First-principles data

tetragonal Al3 Cu1 Pd2 (space group #123) by PBEsol → density of states N(E) averaged over approximately E_F ± 0.2 eV 0.273 states/eV per atom, directionally averaged bare plasma frequency 6.722 eV, bare in-plane plasma frequency ω_p,ab 7.275 eV, intraband plasma frequency ω_p (E ∥ c) 5.450 eV, mean ρ_0 × λ over crystal directions 10.58 10⁻¹⁶ Ω m², in-plane ρλ product 9.362 10⁻¹⁶ Ω m²
TiCoPtGa (space group I-4m2) by HSE06 → density of states N(E) averaged over approximately E_F ± 0.2 eV 0.087 states/eV per atom, G_Hill 98.69 GPa, isotropic Young's modulus in the Voigt–Reuss–Hill (VRH) scheme 256.0 GPa, second-order elastic constant C11 290.2 GPa, second-order elastic constant C12 168.8 GPa, second-order elastic constant C13 156.6 GPa
tetragonal Au1 Ti1 Zr2 (space group #123), on the lattice of Zr2TiCu by LDA → density of states N(E) averaged over approximately E_F ± 0.2 eV 0.709 states/eV per atom
tetragonal Ba1 Ge1 Ni1 (space group #129), on the lattice of CaNiGe by r²SCAN → density of states N(E) averaged over approximately E_F ± 0.2 eV 0.828 states/eV per atom, directionally averaged bare plasma frequency 4.129 eV, bare in-plane plasma frequency ω_p,ab 4.668 eV, mean ρ_0 × λ over crystal directions 11.14 10⁻¹⁶ Ω m², in-plane ρλ product 8.822 10⁻¹⁶ Ω m², ρλ along the c-axis 23.50 10⁻¹⁶ Ω m²
tetragonal Fe1 Rh2 Zr3 (space group #123) by PBEsol → density of states N(E) averaged over approximately E_F ± 0.2 eV 0.883 states/eV per atom, spin polarization near E_F 10.44 %, largest single-site spin moment (m_max) 1.024 Bohr magnetons
Au2AgGa2 (space group P-3m1) by r²SCAN → density of states N(E) averaged over approximately E_F ± 0.2 eV 0.268 states/eV per atom
tetragonal Cu1 Mg1 Y2 (space group #123), on the lattice of MgY2Ag by HISS → density of states N(E) averaged over approximately E_F ± 0.2 eV 0.673 states/eV per atom, average band velocity magnitude at E_F 4.564 10⁵ m/s
tetragonal Al5 Pt4 Rh1 (space group #83) by TM (remark: doubtful) → density of states N(E) averaged over approximately E_F ± 0.2 eV 0.347 states/eV per atom
cubic As1 C1 La3 (space group #221) by LDA → density of states N(E) averaged over approximately E_F ± 0.2 eV 0.650 states/eV per atom, G_Hill 37.62 GPa, isotropic Young's modulus in the Voigt–Reuss–Hill (VRH) scheme 96.05 GPa, second-order elastic constant C11 147.3 GPa, second-order elastic constant C12 33.75 GPa, second-order elastic constant C44 28.41 GPa
rhombohedral As1 In2 N1 (space group #160) by vdW-DF3-opt1 → density of states N(E) averaged over approximately E_F ± 0.2 eV 0.189 states/eV per atom, average band velocity magnitude at E_F 4.054 10⁵ m/s
rhombohedral Al1 O3 Ti1 (space group #148), on the lattice of TiRuO3 by PBEsol → density of states N(E) averaged over approximately E_F ± 0.2 eV 0.422 states/eV per atom, spin polarization near E_F 99.71 %, largest single-site spin moment (m_max) 0.716 Bohr magnetons
hexagonal As1 In2 (space group #194) by LDA (VWN) (remark: doubtful) → density of states N(E) averaged over approximately E_F ± 0.2 eV 0.362 states/eV per atom
SrAg5 (space group P6/mmm) by vdW-DF2 → density of states N(E) averaged over approximately E_F ± 0.2 eV 0.404 states/eV per atom
ScGeSe3 (space group Cmc21), +1% biaxial strain in the (010) plane, other dimensions held by rev-vdW-DF2 → density of states N(E) averaged over approximately E_F ± 0.2 eV 0.281 states/eV per atom
ScMnNiPt (space group F-43m) by PBEsol → density of states N(E) averaged over approximately E_F ± 0.2 eV 0.676 states/eV per atom, average band velocity magnitude at E_F 4.630 10⁵ m/s, spin polarization near E_F -18.93 %, second-order elastic constant C11 140.5 GPa, second-order elastic constant C12 154.5 GPa, second-order elastic constant C44 66.61 GPa
CoNiTe2O2 (space group P4mm), -2.4% biaxial strain in the (001) plane by TASK → density of states N(E) averaged over approximately E_F ± 0.2 eV 0.599 states/eV per atom, spin polarization near E_F 6.49 %, largest single-site spin moment (m_max) 2.255 Bohr magnetons
rhombohedral Ba1 Cu2 Mg1 (space group #166), on the lattice of BaMgAu2 by r²SCAN+SOC → density of states N(E) averaged over approximately E_F ± 0.2 eV 0.540 states/eV per atom, average band velocity magnitude at E_F 5.720 10⁵ m/s
trigonal Ca2 Zn3 (space group #164) by HSEsol+SOC → density of states N(E) averaged over approximately E_F ± 0.2 eV 0.466 states/eV per atom
tetragonal C1 Gd1 Sn1 (space group #129) by PBEsol+SOC → density of states N(E) averaged over approximately E_F ± 0.2 eV 0.597 states/eV per atom, largest single-site spin moment (m_max) 6.670 Bohr magnetons, maximum absolute m_orb over all atomic sites 0.021 Bohr magnetons
cubic Cu4 Rh1 Ti1 (space group #216) by r²SCAN → density of states N(E) averaged over approximately E_F ± 0.2 eV 0.723 states/eV per atom, directionally averaged bare plasma frequency 3.562 eV, mean ρ_0 × λ over crystal directions 11.29 10⁻¹⁶ Ω m²
rhombohedral ruthenium metal (Ru) (space group #166) by MS2 → density of states N(E) averaged over approximately E_F ± 0.2 eV 0.846 states/eV per atom, average band velocity magnitude at E_F 5.464 10⁵ m/s
monoclinic C4 Nb1 Ta1 V2 (space group #10) by r²SCAN+SOC → density of states N(E) averaged over approximately E_F ± 0.2 eV 0.404 states/eV per atom
tetragonal Cd9 Li1 (space group #123) by PBEsol → density of states N(E) averaged over approximately E_F ± 0.2 eV 0.331 states/eV per atom, second-order elastic constant C11 61.03 GPa, second-order elastic constant C12 54.90 GPa, second-order elastic constant C13 46.71 GPa, second-order elastic constant C33 42.48 GPa, second-order elastic constant C44 -14.08 GPa
tetragonal Pd7 V1 (space group #139) by TASK → density of states N(E) averaged over approximately E_F ± 0.2 eV 0.839 states/eV per atom
cubic Co1 In1 Mn2 (space group #216) by PBEsol (remark: not the ground state) → density of states N(E) averaged over approximately E_F ± 0.2 eV 0.919 states/eV per atom, average band velocity magnitude at E_F 2.580 10⁵ m/s, spin polarization near E_F -41.95 %, largest single-site spin moment (m_max) 3.365 Bohr magnetons
tetragonal Hf2 Mo1 Zr1 (space group #123), on the lattice of ZrTi2Mo by LDA → density of states N(E) averaged over approximately E_F ± 0.2 eV 1.300 states/eV per atom, average band velocity magnitude at E_F 4.386 10⁵ m/s
Heusler ScAu2Al by N12 → density of states N(E) averaged over approximately E_F ± 0.2 eV 0.458 states/eV per atom, average band velocity magnitude at E_F 6.644 10⁵ m/s
In2GaAsBi2 (space group I-4m2), on the lattice of In2GaAsSb2 by r²SCAN+SOC → density of states N(E) averaged over approximately E_F ± 0.2 eV 0.058 states/eV per atom
orthorhombic Co1 Fe1 Pt4 Ta2 (space group #65) by LDA → density of states N(E) averaged over approximately E_F ± 0.2 eV 0.796 states/eV per atom, spin polarization near E_F -52.67 %, largest single-site spin moment (m_max) 2.106 Bohr magnetons
La2PdSn3 (space group Cm) by AM05 → density of states N(E) averaged over approximately E_F ± 0.2 eV 0.629 states/eV per atom
monoclinic Au1 Li1 Sb2 (space group #12) by PBEsol (remark: doubtful: it relaxed to a cell whose proportions differ from the given one's by over 8%) → density of states N(E) averaged over approximately E_F ± 0.2 eV 0.402 states/eV per atom, average band velocity magnitude at E_F 7.112 10⁵ m/s, G_Hill 22.19 GPa, isotropic Young's modulus in the Voigt–Reuss–Hill (VRH) scheme 57.60 GPa, Poisson's ratio (Hill) 0.298, longitudinal sound velocity v_l (polycrystalline) 2.989 km s⁻¹
cubic Fe1 Mn1 Zn2 (space group #225) by r²SCAN → density of states N(E) averaged over approximately E_F ± 0.2 eV 0.499 states/eV per atom, average band velocity magnitude at E_F 5.097 10⁵ m/s, spin polarization near E_F -38.49 %, largest single-site spin moment (m_max) 3.692 Bohr magnetons